Computed values

* PdCu2Sn4 [R-3m]: r2SCAN-L D(E) averaged from about 0.2 eV below to about 0.2 eV above EF 0.372 states/eV per atom
* SrSbO3 [C2/m]: DFT-LDA electron band mass 0.35 m₀
* Pt2SnS2Se4 [P3m1, no. 156]: HSE06 hybrid DFT (remark: doubtful) theoretical minimum direct band gap 1.462 eV
* ScGa2Al4P7 (scandium gallium aluminum phosphide) [Imm2, no. 44]: PET-OMAD-S (machine-learned potential) ΔEf -0.6 eV/atom
* ZrSi3S8 [P2/m, no. 10]: r2SCAN+D3(BJ) E − E(P-3m1 ordering) -22.29 meV/atom
* Cr-Ir-Rh compound CrIr2Rh [P4/mmm, no. 123]: PET-OMat-S (machine-learned potential) softest optical mode frequency at q = 0 (negative if unstable) 113.7 cm^-1
* Eu-Cu compound EuCu [P63/mmc, no. 194]: SevenNet-l3i5 (machine-learned potential) elastic stiffness constant C44 4.30 GPa, polycrystalline Poisson's ratio ν (Hill average) 0.352, speed of sound (longitudinal, polycrystalline) 2.276 km/s, shear sound speed (polycrystalline) 1.089 km/s, θD from elastic constants 119.5 K
* Mo-Cu-Al compound MoCuAl2 [P4/mmm, no. 123]: rSCAN D(E) averaged from about 0.2 eV below to about 0.2 eV above EF 0.648 states/eV per atom, Fermi velocity averaged over the Fermi surface 3.222 10⁵ m/s
* MnCa2SbO6 [C2/m, no. 12], [001], [010] shear strain component = +1.2%: DFT-LDA (remark: not the ground state) highest spin moment of any atom 3.768 μ_B
* C8H4N2 [P21/c, no. 14]: rVV10 harmonic mean of the directional hole effective masses 1.877 m₀
* K6Fe2O5 (potassium iron oxide) [Cm, no. 8], uniaxially strained by +1.6% along [001]: DFT (PBEsol) highest spin moment of any atom 3.184 μ_B, strain energy Es 0.418 meV/atom, uniaxial stress σ (positive in tension) 0.501 GPa
* BiSnPS6 [R3]: r2SCAN+D3(BJ) theoretical minimum direct band gap 1.024 eV
* V2CrTe6 (vanadium chromium telluride) [C2/m, no. 12]: rev-vdW-DF2 (remark: doubtful) volume 25 Å3/atom
* Sr2Ba2Se3Te [Pmmm, no. 47], -1% isotropic strain within the (001) plane: DFT (PBEsol) theoretical bandgap energy 1.6 eV
* HfGeSn2Se8 [P-1, no. 2], using the HfZrSn2Se8 cell parameters: rVV10 D(E) averaged from about 0.4 eV below to about 0.4 eV above EF 0.551 states/eV per atom
* Hf2Ir2Co2GaAl [P-4m2], -2.4% biaxial strain in the (001) plane: PBEsol+DMFT largest paramagnetic-state d-shell local moment at long times 0.606 μ_B, maximum equal-time d-shell moment 1.493 μ_B, quasi-particle mass in units of the bare band mass 1.936
* TaNb2VN4 [Pmm2], +3% biaxial strain in the (001) plane: DFT (PBEsol) (remark: without LO-TO splitting) highest Γ-point phonon frequency 620 cm^-1
* Ta-Co compound Ta3Co [Cmmm, no. 65], at 8 gigapascals: DFT-LDA D(E) averaged from about 0.2 eV below to about 0.2 eV above EF 1.108 states/eV per atom, Fermi velocity averaged over the Fermi surface 3.070 10⁵ m/s
* PbVO3 (lead vanadium oxide) [P21/m, no. 11], FM: mBJ highest spin moment of any atom 0.947 μ_B
* ZnCuAgY3Cd3 [P-6, no. 174]: DFT (PBEsol) D(E) averaged from about 0.2 eV below to about 0.2 eV above EF 0.752 states/eV per atom
* Fe-Cu compound FeCu2 [Fmmm, no. 69], +1.5% biaxial strain in (001), no Poisson relaxation: PBEsol+DMFT (remark: not the ground state) largest paramagnetic-state d-shell local moment at long times 2.161 μ_B, maximum equal-time d-shell moment 2.513 μ_B
* K2CdGe (potassium cadmium germanide) [Cmcm, no. 63]: r2SCAN meta-GGA (remark: doubtful: the gap is so narrow that the bands may be inverted) electron band mass 0.57 m₀
* Ta3NbMo2 [I4/mmm], I4/mmm order with 67% unlike pairs: TM D(E) averaged from about 0.4 eV below to about 0.4 eV above EF 1.003 states/eV per atom, E − E(P4/mmm ordering) 10.46 meV/atom
* SeS [P1], +2% biaxial strain in the (001) plane: GLLB-SC (remark: doubtful) electron band mass 1.26 m₀
* Au2Ba4SbP [P2/m, no. 10], using the Ba4Au2AsP cell parameters: TASK theoretical bandgap energy 0.8 eV
* AgCa2GaS4 [Pmn21]: r2SCAN meta-GGA theoretical bandgap energy 2.4 eV
* Ta-Pt-Sn compound TaPt6Sn [P4/mmm, no. 123], -3% isotropic strain within the (001) plane: DFT (PBEsol) volume 15 Å3/atom
* Co3AlCu3 [Imm2]: PET-OMat-S (machine-learned potential) softest optical mode frequency at q = 0 (negative if unstable) 72.76 cm^-1
* Sr-Ba-Au compound SrBa3Au4 [P3m1, no. 156], using the SrCa3Au4 cell parameters: r2SCAN meta-GGA average nearest-neighbor distance 2.995 Å, average Ba-site bond length (first coordination sphere) 3.511 Å
* MnLaSbO6 [P312, no. 149], at 3 gigapascals: PBEsol+DMFT largest paramagnetic-state d-shell local moment at long times 2.959 μ_B, maximum equal-time d-shell moment 3.159 μ_B
* C4H10N4S2 [P-1, no. 2], at 4 gigapascals: r2SCAN+D3(BJ) (remark: doubtful: the cell isn't fully relaxed) volume 8 Å3/atom
* ZrNbV2Ge2 (zirconium niobium vanadium germanide) [P4mm, no. 99]: HSE06 hybrid DFT D(E) averaged from about 0.2 eV below to about 0.2 eV above EF 0.283 states/eV per atom